Simulation summary

Within HSE06 hybrid DFT, As on In's site in wurtzite InN (P63mc) (with the pure elements as reservoirs) (remark: an unsure finite-size correction; not checked against measurements) is found to have a formation energy for EF in the middle of the band gap of -1.07 eV, a most stable charge state with the Fermi level at midgap of 2 e and a formation energy in the +2 charge state with the Fermi level at the valence band maximum of -1.75 eV. Within DFT (PBEsol), C hopping between interstitial positions in diamond cubic Si (path: the lowest for long-range travel, charge 0) (remark: the same calculation in r2SCAN missed its lab check) is found to have a minimum eigenvalue of ΔPij = Pij(saddle) − ⟨Pij(ground state)⟩, averaged over orientations, P being the elastic dipole tensor (positive for expansion) of -12.3 eV, a middle principal value of the elastic dipole difference between the transition state and the orientational average of the ground state, positive for expansion of -0.2 eV and a maximum eigenvalue of the elastic dipole difference P_saddle − ⟨Pgs⟩, with ⟨ ⟩ the average over orientations (positive = expansive) of 3.4 eV. Within one-shot HSE06 on r2SCAN+rVV10 orbitals and geometries, a free-standing (011) slab of monoclinic (P21/c) ZrO₂ with 8 cation layers (HCl adsorbed on both faces, 3 per 38 Å² on each) (remark: not checked against measurements) is found to have a surface energy γ (mean of both faces, relative to the crystal and free HCl at 0 K) of -0.22 J/m2, an energy above the monoclinic bulk (space group P21/c), with HCl referenced to the free molecule at 0 K of -65.1 meV per cation and an E_ads per HCl on the clean slab (negative if exothermic) of -1.347 eV. Within binary-encounter-Bethe (BEB) theory on Hartree-Fock orbitals with an ωB97M-V threshold, gaseous SiCpMe2 (name: (cyclopentadienyl)dimethylsilicon) (remark: not checked against measurements) is found to have a ⟨σ_ion v⟩ for Maxwellian electrons at kT_e = 2 eV of 1.1e-15 m³/s, a ⟨σ_ion v⟩ for Maxwellian electrons at kT_e = 3 eV of 6.2e-15 m³/s, a ⟨σ_ion v⟩ for Maxwellian electrons at kT_e = 5 eV of 3.3e-14 m³/s and a ⟨σ_ion v⟩ for Maxwellian electrons at kT_e = 10 eV of 1.5e-13 m³/s. a Si dangling-bond defect (one Ge, one O and one Si neighbor) after F addition near the boundary between HfO₂/SiO₂ and Si₀.₅Ge₀.₅(001) strained to the Si lattice parameter (depth 0.4 Å in Si₀.₅Ge₀.₅, interface 4 = lower (001) Si₀.₅Ge₀.₅ face meeting SiO₂) was studied in HISS (remark: one site in one model; the site was built around H, so may be tight; a lower structure may be missing; not checked against measurements), where its energy gain on capture of a free F atom (positive if bound) without change of the charge state 0 equals 6.36 eV, its energy released on binding a free F atom when EF lies at the top of the Si₀.₅Ge₀.₅ valence band equals 6.36 eV, its BE w.r.t. free F atom (positive = bound, midgap EF in Si₀.₅Ge₀.₅) equals 6.36 eV and its binding energy relative to an isolated F atom with the Fermi level at the conduction band minimum of Si₀.₅Ge₀.₅ (positive = bound) equals 6.22 eV. Within DFT (PBEsol), H on O's site in a stack of amorphous Al2O3 between Mo(110) electrodes with 6.2 more O per nm² (1.0 Å from the electrode's outer plane at interface 1, at a site bonded to 1 Al + 3 Mo, 8.9×10¹³ per cm²) (remark: one site in one model) is found to have a number of electrons transferred from the defect to the electrode (Bader) of 0.62 and a Q_Bader(H) of -0.43 e. Within HSE06 hybrid DFT, a Ti atom occupying a Si lattice site (Ti_Si) in beta-N₄Si₃ (charge -1, spin 1/2, about Cs symmetry, nucleus: Si with 4 N at 1.68 to 1.76 Å, 3.0 Å from the atom with the most spin, mean of 2 alike) is found to have a Voronoi spin population of the atom of 0.013 electrons, a s-projected spin magnetization within the atom's PAW sphere of 0.002 electrons, a p-projected spin magnetization within the atom's PAW sphere of 0.001 electrons and a d-projected spin magnetization within the atom's PAW sphere of 0.003 electrons. Within PBE0-D3(BJ), the gas-phase reaction Al(C2H5)2I → AlH(C2H5)I + C2H4 (remark: the same calculation in ωB97M-V missed its lab check on main-group barriers; the saddle lies below the separated products) is found to have an activation enthalpy ΔH‡ at 298 K, one step of 130.9 kJ mol⁻¹ and an activation entropy at 298 K and 1 bar (one step) of -11 J/(mol K). Within r2SCAN+rVV10, tetragonal (P42/nmc) HfO₂ co-doped with Al on 6.25% and Si on 3.12% of the cation sites, with compensating vacancies on 1.56% of the O sites (zero external stress, random alloy modelled by one Hf₂₉Al₂SiO₆₃ SQS) (remark: not checked against measurements; the tetragonal cell is distorted, and is tetragonal only on average) is found to have an ε∞ (mean) of 4.56. Within PBEsol + Boltzmann transport with a constant relaxation time, fluorite-type PtSn₂ (crystal structure from r2SCAN) (remark: the same calculation in r2SCAN missed its lab check on Hall coefficients for a constant mean free path; the mean Hall coefficient's sign depends on the scattering that is assumed) is found to have an ordinary RH at 295 K (low-field limit, negative if electron-like) of 1.02 ×10⁻¹⁰ m³/C. Within r2SCAN on HSE06 geometries, a Ge atom occupying an Al lattice site (Ge_Al) in α-Al₂O₃ (R-3c) (charge 0, spin 1/2, about C3 symmetry, nucleus: O with 4 Al at 1.84 to 1.99 Å, 4.18 Å from the atom with the most spin, mean of 3 alike) (remark: this charge is never the stable one; in a test radical the isotropic part was over 25% off the all-electron value) is found to have a ¹⁷O A_iso of -6.53 MHz and an anisotropic ¹⁷O hyperfine coupling constant b (A∥ = a + 2b) of -0.89 MHz. The reaction C4H7O2* + H* → C3H8 + CO2* at a full inhibitor layer of butanoic acid (bound by nPrCOOH + OH* → C4H7O2* + H2O; 3.4 per nm²) on amorphous SiO₂ film surface with an areal OH density of 4.1/nm² (simulation cell cross-section 1.45 nm²) was studied in r2SCAN+rVV10 (remark: one patch of a glass that a learned potential made; the slab has a lower form), where its qB(reacting O, TS) from Bader charge analysis equals -1.52 e and its qB(reacting H, TS) from Bader charge analysis equals 0.30 e. Within r2SCAN meta-GGA, an O atom (bonded to 2 In and 2 Zn; 3.47 Å from the defect) at interstitial H (charge -1; as H on metal; nearest metals In at 1.9 Å, In at 1.9 Å, In at 3.1 Å, Zn at 3.1 Å and Zn at 3.2 Å) in amorphous In-Zn oxide (In:Zn = 1:2) (remark: such values missed their lab check; a learned potential made the glass; usually not the lowest form at this charge) is found to have a NQCC C_Q for ¹⁷O of -1.06 MHz and an electric field gradient asymmetry parameter of 0.86. A Zn atom (bonded to 5 O; 2.54 Å from the defect) at an O vacancy (charge +2; the missing O was bonded to 2 In and 2 Zn; nearest metals In at 2.4 Å, Zn at 2.4 Å, Zn at 2.5 Å, In at 2.7 Å and Ga at 3.4 Å) in low-density amorphous InGaZnO₄ (5.24 g/cm³) was studied in r2SCAN meta-GGA (remark: not checked against measurements; a learned potential made the glass; without the cell's charged background, about 0.2 eV higher per unit of positive charge; with the core hole its sign may differ), where its Zn 1s XPS binding energy shift (initial-state approximation) referenced to the mean of all Zn sites in the defect-free film equals 0.21 eV and its Zn 1s binding energy shift in the initial-state approximation, relative to the same atom without the defect equals 0.20 eV. gaseous ZrHF3 (name: trifluorohydridozirconium) was studied in binary-encounter-Bethe (BEB) theory on Hartree-Fock orbitals with an ωB97M-V threshold (remark: not checked against measurements; Hartree-Fock's electronic state may differ from DFT's), where its total electron ionization cross section at 12 eV equals 0.0191 Å², its total electron ionization cross section at 15 eV equals 0.368 Å², its total electron ionization cross section at 20 eV equals 1.17 Å², its total electron ionization cross section at 30 eV equals 3.21 Å², its total electron ionization cross section at 50 eV equals 5.25 Å² and its total electron ionization cross section at 70 eV equals 6.15 Å². The reaction Ru(dmbd)(CO)3 → Ru(dmbd)(CO)2* + CO (Ru(dmbd)(CO)3 = tricarbonyl(2,3-dimethylbutadiene)ruthenium) on wurtzite CoO(0001) with 5.7 bridging OH per nm² (a model of native cobalt oxide) (supercell area 1.40 nm², p_gas = 10 Pa) was studied in transition-state theory on rev-vdW-DF2//r2SCAN+rVV10 (remark: this method missed its lab check on sticking probabilities; a lower path may exist; this method nearly closes the oxide's gap), where its activation energy for reaction out of the adsorbed state from the Arrhenius equation at 250 °C equals 1.02 eV, its log10 of the rate constant from the adsorbed state in s⁻¹ at 250 °C equals 2.0, its log10(k_rev/s⁻¹) at 250 °C equals 5.1 and its log10 γ (γ = reaction probability per collision) at 250 °C equals -12.0. Within a collision-limit estimate on ωB97M-V//PBE0-D3(BJ), the gas-phase reaction InMe2(NEtMe) → InMe(NEtMe) + Me (remark: not checked against measurements) is found to have a maximum possible log10 k∞ at 200 °C, k∞ in s⁻¹ of -12.1, a maximum possible log10 k∞ at 300 °C, k∞ in s⁻¹ of -6.9 and a maximum possible log10 k∞ at 400 °C, k∞ in s⁻¹ of -3.2. Within G0W0 from r2SCAN + r2SCAN relaxation energies, interstitial Si in rhombohedral YOF (R-3m) (remark: a lower state may be missing; the host's gap may be too narrow; the carriers probably lie mostly on the host's atoms; not converged with the cell's size; not checked against measurements) is found to have a trap level Et − Ev (0/−2) of 5.63 eV. the gas-phase dissociative ionization e⁻ + Ta(NEtMe)2 → Ta(NEtMe)⁺ (rearranged) + NEtMe + 2 e⁻ was studied in B2GP-PLYP-D3(BJ)//ωB97X-D3(BJ) (remark: not checked against measurements; a ground state's spin is unsure), where its 0 K thermochemical threshold energy equals 10.52 eV. Ti on Hf's site in HfO2 (Pca21) (net spin 0 μB at charge 0 and 1 μB at charge -1) was studied in HISS, where its ΔQ (0/-1) equals 1.95 amu^½ Å and its maximum atomic displacement between charge states 0 and -1 equals 0.17 Å. the gas-phase dissociative electron attachment e⁻ + FeCp(SiH3)(CO)2 → Fe(SiH3)(CO)2 + Cp⁻ was studied in B2GP-PLYP-D3(BJ)//ωB97X-D3(BJ) (remark: not checked against measurements; the double hybrid and the other functionals disagree; a ground state's spin is unsure), where its 0 K thermochemical threshold energy equals 3.39 eV. the reaction CH3OH* → CH2OH* + H* on Ru(0001) precovered with 1.3 (EtCp) per nm² (1.59 nm² cell) was studied in r2SCAN+rVV10//rev-vdW-DF2 (remark: not checked against measurements), where its reaction energy at infinite separation of the adsorbed species equals -0.39 eV. Mo(CO)6 adsorbed on a full inhibitor layer of trimethoxy(phenyl)silane (bound by SiPh(OMe)3 → SiC9H13O3* + ½ H2; 1.3 per nm²), less one molecule per cell, on bare Mo(110) (1.54 nm² cell) was studied in transition-state theory on optB88-vdW//r2SCAN+rVV10 (remark: not checked against measurements; the adsorbed molecule has taken so much charge that it has all but reacted; with estimated vibrations), where its Arrhenius activation energy of molecular desorption at 250 °C equals 4.70 eV, its base-10 logarithm of the rate constant for desorption of the intact molecule in s⁻¹ at 150 °C equals -35.5, its base-10 logarithm of the rate constant for desorption of the intact molecule in s⁻¹ at 250 °C equals -24.8 and its base-10 logarithm of the rate constant for desorption of the intact molecule in s⁻¹ at 350 °C equals -17.5. An H atom (neighbours Ga at 1.68 Å (which has 4 O), Zn at 1.99 Å (4 O); nearest O at 2.43 and 2.49 Å) at interstitial H (charge -1; as H on metal; nearest metals Ga at 1.7 Å, Zn at 2.0 Å, Zn at 2.4 Å, Zn at 2.8 Å and Zn at 3.2 Å) in amorphous oxide with a metal composition of In:Ga:Zn = 2:1:3 was studied in HSE06 on r2SCAN geometries (remark: such values missed their lab check, which had only other elements; a learned potential made the glass; usually not the lowest form at this charge), where its C_Q(²H) equals 0.045 MHz and its electric field gradient asymmetry parameter equals 0.27.